DFT results

| Crystal | System | Functional | Remark | Result |
|---|---|---|---|---|
| β-Si3N4(0001) with a NH2 coverage of 6.0 nm⁻² and a NH coverage of 6.0 nm⁻² | etch step (*N)2(*NH)Si(NH2) + HF(g) + HF(g) → (*N)(*NH)SiF(NH2) + *NH + HF(g) (HF breaking the Si-N back bond (to *N), with a second HF as the proton's relay), periodic surface cell, 1.50 nm² in area | HSE06-D3(BJ)//r2SCAN+rVV10 | r2SCAN+rVV10 missed its lab check on barriers; a better way to the gas may need less; a higher saddle may lie on the way; the saddle covers only a later part of the step | Ea,overall (largest rise from any state to a later one, incl. desorption) 2.16 eV |
| α-cristobalite SiO2(101) with 4.9 single silanols per nm² | etch step (*O)3Si(NH2) + HF(g) + H2O(g) → (*O)3SiF + H2O(g) + NH3(g) (HF replacing NH2, with H2O as the proton's relay), 1.63 nm² cell | RPBE//r2SCAN+rVV10 | r2SCAN+rVV10 missed its lab check on barriers; a higher saddle may lie on the way | effective activation energy Ea,eff (largest rise from any state to any subsequent state, desorption included) 0.94 eV |
| hydroxylated α-Al2O3(0001) with 5.1 terminal and 5.1 bridging OH per nm² | reaction O-H* + InMe3 → O-InMe2* + CH4 (first ligand exchange), simulation box cross-sectional area: 1.37 nm2 | RPBE//r2SCAN+rVV10 | r2SCAN+rVV10 missed its lab check on barriers; includes a rearrangement after desorption | overall ΔE‡ including the desorption step (greatest rise from any state to any that follows it) 0.86 eV |
| inward diffusion of H at the Al-terminated γ-TiAl(110) surface | indices of the four-atom cell, the most weakly bound atom of an adsorbed layer of 10.2 H atoms/nm² (7 per cell), with the others left on the surface, from its most stable site up to 2.15 Å deep to that 2.15 to 5 Å deep | rev-vdW-DF2 | not checked against measurements | effective barrier for the overall process, ZPE not included 0.45 eV; change in the energy barrier on including zero-point energy 0.05 eV; ν0(300 °C) 5.6e+12 s⁻¹ |
| inward diffusion of N at the Si-terminated tetragonal WSi2(112) surface | the most weakly bound atom of an adsorbed layer of 9.7 N atoms/nm² (8 per cell), with the others left on the surface, from its most stable site up to 2.15 Å deep to that 2.15 to 4.3 Å deep | BEEF-vdW on rescaled rev-vdW-DF2 geometries | not checked against measurements; the layer reconstructs the surface, and other reconstructions may be lower | effective barrier for the overall process, ZPE not included 3.14 eV |
| InF3(01-12) | ligand transfer F* + AlH(CH3)2 → H* + AlF(CH3)2, which hands H to a top In atom (originally bonded to 6 F), periodic surface cell, 1.17 nm² in area | ωB97M-V//r2SCAN+rVV10 | r2SCAN+rVV10 missed its lab check on barriers; no saddle was found; the barrier from the intact adsorbed state is unknown | Ea,overall (largest rise from any state to a later one, incl. desorption) 1.92 eV |
| outward diffusion of C at the ferromagnetic Co(0001) surface | 2.1 C atoms/nm², from its most stable site up to 2.15 Å deep to that on the surface | RPBE on rescaled rev-vdW-DF2 geometries | the same calculation in rev-vdW-DF2 missed its lab check | effective barrier for the overall process, ZPE not included 0.97 eV |
| Ta(110) with 0.8 Br per nm² on its terrace | etch step *TaBr + *Br → TaBr2(g) (the Ta is an adatom, and takes Br from the terrace), 1.23 nm² cell | RPBE//r2SCAN+rVV10 | not checked against measurements; its electronic state is in doubt; the open-shell product is less sure | Ea,overall (largest rise from any state to a later one, incl. desorption) 4.70 eV |